First-principles data

Within DFT-PBE, anti-Ruddlesden-Popper Sr₄P₂O in I4/mmm is found to have a D_calc of 3.81 g/cm3, an E_hull (compound itself excluded from the hull) of -16 meV/atom and a cohesive energy (E_coh) of 3.92 eV atom⁻¹.
In experiments on MgSiN2 (Pna21), the density is 3140 kg/m³ (ceramic, 300 K). orthorhombic MgSiN₂ was studied in DFT-r2SCAN, where its D_calc equals 3.15 g/cm3, its E_hull (compound itself excluded from the hull) equals -215 meV/atom and its cohesive energy (E_coh) equals 5.36 eV atom⁻¹.
OsGa₃ in P4₂/mnm was studied in DFT-PBE, where its D_calc equals 9.04 g/cm3, its E_hull (compound itself excluded from the hull) equals -144 meV/atom and its cohesive energy (E_coh) equals 4.32 eV atom⁻¹.
Within r2SCAN+U+rVV10, Cs₃CoBr₅ in I4/mcm is found to have a D_calc of 4.19 g/cm3 and an E_hull (compound itself excluded from the hull) of -2 meV/atom.
Within DFT-r2SCAN, NaEuTa₂O₆ in Fm3̄m is found to have a D_calc of 8.30 g/cm3, an E_hull (compound itself excluded from the hull) of 15 meV/atom, a cohesive energy (E_coh) of 6.64 eV atom⁻¹ and a density of states at the Fermi energy of 0.19 per eV per atom.
Within DFT-r2SCAN, LiMnCuGe in F-43m is found to have a D_calc of 6.13 g/cm3 and a cohesive energy (E_coh) of 3.31 eV atom⁻¹.
Within r2SCAN+rVV10, Cs2AgAuCl6 in Fm-3m is found to have a D_calc of 4.88 g/cm3, an E_hull (compound itself excluded from the hull) of 32 meV/atom, a cohesive energy (E_coh) of 2.99 eV atom⁻¹ and a density of states at the Fermi energy of 0.23 per eV per atom.
Within DFT-r2SCAN, BaZn₂ in P6/mmm is found to have a D_calc of 5.26 g/cm3, a cohesive energy (E_coh) of 1.86 eV atom⁻¹ and a density of states at the Fermi energy of 0.69 per eV per atom.
CeCo₂AsN in Cmcm was studied in DFT-r2SCAN, where its D_calc equals 8.39 g/cm3, its E_hull (compound itself excluded from the hull) equals 14 meV/atom, its cohesive energy (E_coh) equals 5.01 eV atom⁻¹ and its density of states at the Fermi energy equals 0.66 per eV per atom.
Within r2SCAN+rVV10, BaPb₂Cl₆ in P31c is found to have a D_calc of 5.32 g/cm3, an E_hull (compound itself excluded from the hull) of 8 meV/atom and a cohesive energy (E_coh) of 3.79 eV atom⁻¹.
AgAs2P2Br in P-1 was studied in DFT-r2SCAN, where its D_calc equals 4.45 g/cm3, its E_hull (compound itself excluded from the hull) equals 19 meV/atom and its cohesive energy (E_coh) equals 2.92 eV atom⁻¹.
CsPt2O3 in P-3m1 was studied in r2SCAN+rVV10, where its D_calc equals 8.81 g/cm3, its E_hull (compound itself excluded from the hull) equals 21 meV/atom and its cohesive energy (E_coh) equals 4.48 eV atom⁻¹.